First-principles data

LDA gives Mn₃Ge (manganese germanide) in I4/mmm (remark: not the ground state) a density of states within about 0.2 eV of the Fermi energy of 1.109 states/eV per atom, a ⟨vF⟩ of 2.147 10⁵ m/s, a spin polarization around the Fermi energy of 8.85 % and a highest spin moment of any atom of 1.474 μ_B. In the lab, it shows an ordered moment of 1.9 μB (D0_22, for Mn, 298 K, composition Mn3.4Ge, site II).
MACE-MPA-0 (machine-learned potential) gives WCu₃Al₄ intermetallic in Cmmm (remark: without LO-TO splitting) a highest optical phonon frequency at Γ of 280 1/cm.
HSE12s predicts that CsRb₄Cl₅ (cesium rubidium chloride) in Immm has a me* of 0.43 m₀.
WC predicts that AgLaZnIn₂ intermetallic in I4mm has a formation energy from the elements of -0.37 eV/atom.